Simulation summary

At the PET-OMat-S (machine-learned potential) level, PbSnGe2Si8 (P1, #1) (+2.4% (010) biaxial strain) shows a volume of 24.2 Å^3/atom. At the r2SCAN level, barium lanthanum silver sulfide (BaLaAgS3) (Cmcm, #63) (+3% [001] uniaxial strain) (remark: without LO-TO splitting) shows a highest phonon wavenumber at q = 0 (without LO–TO splitting) of 264 1/cm. At the HSE06+BSE level, SnSiO4 (Cmmm) shows a n(589 nm) with excitonic effects of 1.950. At the PBEsol level, calcium manganese fluoride (CaMnF6) (R-3m, #166) shows a m_e* of 4.76 mₑ. According to PBEsol, Cd4SSe2Te (P-4m2, #115) has an a of 4.347 Å, a unit cell dimension c of 12.16 Å, a density of 5.546 g/cm^3 and a ⟨d_NN⟩ of 2.627 Å. According to HSE06, aluminum indium telluride (AlInTe2) (Cm, #8) has a calculated electronic band gap of 0.00 eV. According to LDA, ScAl3N4 (P3m1) (+0.5% biaxial strain in the (0001) plane) has a volume of 11.2 Å^3/atom. At the HISS level, Lu2TiO5 (Cmcm) shows a calculated electronic band gap of 5.56 eV.